Calculated properties

- K2 S1 Se3 Sn1 Th1 [Pm, monoclinic]: r2SCAN meta-GGA density 4.742 g/cm³, mean distance to the nearest neighbour 2.989 Å, lattice constant a 7.572 Å, lattice constant b 4.312 Å, lattice constant c 7.864 Å, β of the conventional cell 107.9 °
- cobalt indium germanide Co3In2Ge2 [Immm, orthorhombic]: HSE03 computed band gap 0.00 eV
- GaY4N5 [Imm2]: mBEEF volume 16.7 Å³ per atom
- MgCd2ZnTe4 [R3m]: WC computed band gap 0.91 eV
- VTe2 [P63mc]: DFT-LDA density of states within about 0.2 eV of the Fermi level 0.865 states/eV per atom, spin polarisation near the Fermi level 17.49 %, largest spin moment on one atom 0.864 μB
- intermetallic CaZn2GaAl [Imm2, orthorhombic], lattice parameters set to LaZn2GaAl values: r2SCAN meta-GGA resistivity at 300 K 12.4 μΩ cm
- calcium tin fluoride Ca3SnF2 [Cmcm, orthorhombic]: PBE0+SOC computed smallest direct gap 2.035 eV
- ordered InAs0.5Sb0.5 [R3m, rhombohedral]: r2SCAN meta-GGA volume 31.8 Å³ per atom
- intermetallic HfRhCuSn [F-43m, cubic]: HSE06 hybrid DFT (remark: without LO-TO splitting) highest zone-center phonon frequency 168 cm⁻¹
- Cu2CdSiS2Te2 [C2]: DFT (PBEsol) (remark: without LO-TO splitting) highest zone-center phonon frequency 459 cm⁻¹
- Ge1 O8 Sr6 [Fm-3m, cubic]: WC (remark: doubtful: it includes the strain energy of another functional's geometry) formation energy -2.59 eV per atom
- barium strontium tin oxide Ba2SrSnO [P4/mmm, tetragonal]: DFT-LDA lowest optical phonon at the zone centre (negative if imaginary) 49.58 cm⁻¹
- Cs3 Nb1 O2 S2 [Imm2, orthorhombic]: DFT (PBEsol) (remark: without LO-TO splitting) highest zone-center phonon frequency 812 cm⁻¹
- GaSiP [R3m]: r2SCAN meta-GGA formation energy -0.32 eV per atom
- SrGa2H6 [R3m]: HSE06+D3(BJ) formation energy -0.05 eV per atom
- Ca1 Co1 H1 P1 [R-3m, rhombohedral]: AM05 density of states within about 0.2 eV of the Fermi level 0.738 states/eV per atom